DFT results

## WNb3SSe7 (P3m1, #156)
HSE06+D3(BJ) results
remark: doubtful: it includes the strain energy of another functional's geometry
ΔHf: -0.89 eV atom⁻¹

## Sn3SSe5 (R3, #146)
r2SCAN+D3(BJ) results
ΔHf: -0.47 eV atom⁻¹

## RuCu3 (P-6m2, #187)
r2SCAN+SOC results
ΔHf: 0.18 eV atom⁻¹

## La2AuCu (Fm-3m)
DFT-PBEsol results
ΔHf: -0.40 eV atom⁻¹

## FeCo2In4 (I4/mmm)
DFT-HSE06 results
remark: doubtful: the cell isn't fully relaxed
ΔHf: 0.10 eV atom⁻¹

## LaPt2GaGe (I4mm, #107)
DFT-PBEsol results
ΔHf: -0.90 eV atom⁻¹

## MgGeP2 (I-42d)
DFT (LDA) results
ΔHf: -0.30 eV atom⁻¹

## ZrSn2Te6 (P-31m, #162)
DFT-HSE06 results
remark: doubtful: it includes the strain energy of another functional's geometry
ΔHf: -0.31 eV atom⁻¹